SiH3SiHSiH3 adsorbed on Si-terminated CoSi2(111) precovered with 2.7 Me-amd per nm², 1.49 nm² cell, Me-amd: N,N'-dimethylacetamidinate by optB88-vdW//rev-vdW-DF2 (remark: the same calculation in rev-vdW-DF2 missed its lab check on clean surfaces; the layer has a lower arrangement that the search missed) => E_form using SiH4 gas and H2 gas as references -0.38 eV
CH3O adsorbed on Ru(10-15) in the presence of 1.8 preadsorbed ethylbenzene molecules per nm², 1.69 nm² cell, PhEt: ethylbenzene by RPBE//rev-vdW-DF2 (remark: the same calculation in rev-vdW-DF2 missed its lab check on clean surfaces) => formation energy relative to CH4(g), H2O(g) and H2(g) 0.96 eV
interstitial Cl in amorphous In-Ga-Zn oxide (In:Ga:Zn = 4:1:1), at a site where it rests at charge -1 as a chloride ion, with Cl bonded to Zn at 2.40 Å, In at 2.55 Å, In at 2.78 Å, In at 2.98 Å, Fermi level at the conduction band minimum, against ½Cl2 by HISS (remark: a learned potential made the glass; not checked against measurements; one site in one model; includes a lasting rearrangement of the glass) => formation energy in charge state -1 -0.39 eV
CH2CH2OH adsorbed on Mo(110) precovered with 1.7 PhEt per nm², 1.75 nm² cell, PhEt: ethylbenzene by rev-vdW-DF2 (remark: this method missed its lab check on clean surfaces; the search may have missed a lower arrangement of the layer) => formation energy relative to CH4(g), H2O(g) and H2(g) 1.17 eV
O interstitial near the amorphous Al2O3/amorphous InGaZn4O7 interface, 0.7 Å into the amorphous Al2O3 from interface 1, bonded to 1 Al + 3 Zn at charge +1, bonded to 1 Al + 1 Ga + 1 Zn at charge -2, Fermi level at the VBM of amorphous InGaZn4O7, against O2 molecules by HSE06 (remark: one site in one model; not checked against measurements) => defect formation energy in charge state -1 2.77 eV
a Si vacancy near the interface of SiO2 on relaxed Si0.25Ge0.75(001), 2.4 Å into the Si0.25Ge0.75 from interface 1, at a site bonded to 2 Ge + 2 Si, Fermi level at the VBM of Si0.25Ge0.75, against Si by HISS (remark: one site in one model; includes a wider rearrangement of the stack; not converged with the cell's size; not checked against measurements) => defect formation energy in charge state -2 4.68 eV
SiHCl2 adsorbed on Si-terminated NbSi2(10-12) precovered with 7.8 CH3O per nm², 1.53 nm² cell by r2SCAN+rVV10//rev-vdW-DF2 (remark: the same calculation in rev-vdW-DF2 missed its lab check on clean surfaces; the surface itself rearranges) => formation energy relative to HCl(g), SiH4(g) and H2(g) -1.07 eV, weakening of adsorption relative to the clean surface (positive if weaker) 1.50 eV
Al(CH3CH(CH2)CH3)Cl adsorbed on Al-terminated D023-ZrAl3(110) by r2SCAN+rVV10//rev-vdW-DF2 (remark: the same calculation in rev-vdW-DF2 missed its lab check) => ΔE_form (ref. Al(s), CH4(g), HCl(g), H2(g)) 0.37 eV
substitutional La on an Al site near the amorphous Al2O3/amorphous InGa3Zn2O8 interface, 0.4 Å into the amorphous InGa3Zn2O8 from interface 1, at a site bonded to 5 O, Fermi level at the VBM of amorphous InGa3Zn2O8, against double hcp La and fcc Al by HISS (remark: one site in one model; a hybrid's energy for a metal is a doubtful reference; not checked against measurements) => defect formation energy in charge state +1 0.31 eV
O_As near the Al2O3/As-terminated In0.5Ga0.5As(001) interface, 4.4 Å into the In0.5Ga0.5As from interface 1, the upper As-terminated (001) face of In0.5Ga0.5As against Al2O3, at a site bonded to 2 Ga + 2 In, Fermi level at the VBM of In0.5Ga0.5As, against O2 molecules and grey As by HISS (remark: one site in one model; includes a wider rearrangement of the stack; not checked against measurements) => defect formation energy in charge state -1 0.55 eV
Ru(CO)2 adsorbed on Al-terminated RuAl(100) precovered with 16.7 O per nm², 1.07 nm² cell by optB88-vdW//rev-vdW-DF2 (remark: the same calculation in rev-vdW-DF2 missed its lab check on clean surfaces; the surface itself rearranges; the layer rearranges into a lower form than its reference; the layer has a lower arrangement that the search missed) => ΔE_form (ref. Ru(s), CH4(g), H2O(g), H2(g)) 3.29 eV
C2 adsorbed on Ir(100) by optB88-vdW//rev-vdW-DF2 (remark: the same calculation in rev-vdW-DF2 missed its lab check) => E_form using CH4 gas and H2 gas as references 3.07 eV